Calculated properties

| formula | space group | method | result |
|---|---|---|---|
| PtPb2 | I4/mmm | rSCAN | density of states within about 0.2 eV of the Fermi level 0.569 states/eV per atom; mean Fermi velocity 7.839 10⁵ m/s |
| trigonal CdHgSeTe | P3m1 | PBE+D3(BJ) | theoretical band gap 0.00 eV |